{"formula": "ThCaBr6", "sg": "Pmma", "case": "CB electrons", "xc": "r2SCAN with spin–orbit coupling", "remark": "The electrons are so heavy that they may hop rather than move in bands, which the calculation assumes", "Seebeck coefficient at 900 K (doping 1e+18 per cm³) [μV/K]": -805, "Seebeck coefficient at 900 K (doping 1e+19 per cm³) [μV/K]": -607, "Seebeck coefficient at 900 K (doping 1e+20 per cm³) [μV/K]": -408, "Seebeck coefficient at 900 K (doping 1e+21 per cm³) [μV/K]": -206}
{"formula": "DyCo2B2", "sg": "I4/mmm", "xc": "r2SCAN", "rms displacement along one axis at 298 K (Dy) [Å]": 0.066, "rms displacement along one axis at 298 K (Co) [Å]": 0.055, "rms displacement along one axis at 298 K (B) [Å]": 0.072}